Crystal & Symmetry & System & Theory & Remark & Result \\
\hline
rhombohedral iridium platinum telluride IrPtTe₆ & R-3, No. 148 & - & BEEF-vdW & - & density of states within about 0.4 eV of the Fermi level 0.425 states/eV per atom \\
tetragonal La-Ni-Sn compound La₂Ni₂Sn & P4/mbm, No. 127 & neutral missing La atom, 30 atoms/cell & DFT-r2SCAN & - & density of states within about 0.4 eV of the Fermi level 0.690 states/eV per atom \\
In3Al5P6Sb2 & Cm & neutral Cu interstitial, 48-atom cell & mBEEF & doubtful: a label or description may not fit the structure that was computed & density of states within about 0.4 eV of the Fermi level 0.063 states/eV per atom \\
cubic Fe-Zn compound FeZn₆ & Fm-3m, No. 225 & - & DFT-r2SCAN & - & density of states within about 0.4 eV of the Fermi level 0.300 states/eV per atom; spin polarisation near the Fermi level -1.49 %; largest spin moment on one atom 2.052 μB \\
TaCo4Cu & F-43m & Li substituting for Cu, 1 in 4 & DFT-PBEsol & - & density of states within about 0.4 eV of the Fermi level 1.229 states/eV per atom; spin polarisation near the Fermi level -40.72 %; net spin moment of the cell 10.22 μB; largest spin moment on one atom 0.760 μB \\
BaInTeO6 & P312 & neutral Ba interstitial, 27-atom cell & DFT-PBEsol & - & density of states within about 0.4 eV of the Fermi level 0.600 states/eV per atom \\
tetragonal W₂MoGe₂Si₄ & I4mm, No. 107 & neutral missing Mo atom, 36 atoms/cell & DFT-r2SCAN & - & density of states within about 0.4 eV of the Fermi level 0.179 states/eV per atom \\
tetragonal PuOF & P4/nmm, No. 129 & - & LDA+U & doubtful & density of states within about 0.4 eV of the Fermi level 0.001 states/eV per atom \\
cubic hafnium oxide Hf₄O & Pm-3m, No. 221 & Hf-site Ti (14-fold site), 1-in-32 replacement & optPBE-vdW & - & density of states within about 0.4 eV of the Fermi level 0.774 states/eV per atom \\
tetragonal Mg-Ru-Pt compound Mg₂RuPt₉ & P4/mmm, No. 123 & neutral missing Pt atom (site 3 of 4), 24 atoms/cell & DFT-r2SCAN & - & density of states within about 0.4 eV of the Fermi level 0.906 states/eV per atom \\
B20 NiSi & P2₁3, No. 198 & Ni-site Ti, 1-in-16 replacement & DFT-PBEsol & doubtful: the average over energy may be far from the value at the Fermi level itself, and can even change the other way & density of states within about 0.4 eV of the Fermi level 0.334 states/eV per atom \\
AgAuAl & Fmm2 & - & DFT-HSE06 & - & density of states within about 0.4 eV of the Fermi level 0.206 states/eV per atom \\
TaZn2Al5 & C2/m & - & vdW-DF-cx & - & density of states within about 0.4 eV of the Fermi level 0.368 states/eV per atom \\
Cu4BiP10 & R3m & neutral O interstitial, 30-atom cell & vdW-DF3-opt2 & - & density of states within about 0.4 eV of the Fermi level 0.071 states/eV per atom \\
Zr4GaSi & I422 & neutral Zr vacancy, 24-atom cell & HISS & - & density of states within about 0.4 eV of the Fermi level 0.635 states/eV per atom \\
FeSi-type PtAl & - & Pt-site Cu, 1-in-16 replacement & DFT-HSE06 & - & density of states within about 0.4 eV of the Fermi level 0.089 states/eV per atom \\
monoclinic Zr₄BTe₄ & C2/m, No. 12 & Te-site P (4-fold site), 1-in-12 replacement & DFT-r2SCAN & - & density of states within about 0.4 eV of the Fermi level 0.357 states/eV per atom \\
orthorhombic ruthenium iridium oxide RuIrO₄ & Cmmm, No. 65 & O-site Cl (next to 2 Ir and 1 Ru), 1-in-16 replacement & DFT-HSE06 & - & density of states within about 0.4 eV of the Fermi level 0.305 states/eV per atom \\
monoclinic iridium palladium nickel silicide IrPd₃Ni₄Si₈ & Cm, No. 8 & neutral missing Pd atom (next to 2 Ni, 2 Pd and 6 Si), 32 atoms/cell & DFT-r2SCAN & - & density of states within about 0.4 eV of the Fermi level 0.282 states/eV per atom \\
Ru3Pd4 & C2/m & - & r2SCAN+SOC & - & density of states within about 0.4 eV of the Fermi level 1.177 states/eV per atom \\
Ag2In9Pb & P1 & middle pair & DFT-PBEsol & - & density of states within about 0.4 eV of the Fermi level 0.426 states/eV per atom \\
Heusler TiCu₂Al & - & Ti-site Ca, 1-in-8 replacement & DFT-PBEsol & - & density of states within about 0.4 eV of the Fermi level 0.378 states/eV per atom \\
cubic Y-Hf-Co compound YHfCo₄ & F-43m, No. 216 & neutral Hf-on-Y antisite, 24 atoms/cell & DFT-PBEsol & - & density of states within about 0.4 eV of the Fermi level 1.292 states/eV per atom; spin polarisation near the Fermi level -30.13 %; largest spin moment on one atom 0.689 μB \\
TiV4Mo3 & P4/mmm & neutral Ti vacancy, 32-atom cell & r2SCAN+SOC & - & density of states within about 0.4 eV of the Fermi level 1.163 states/eV per atom \\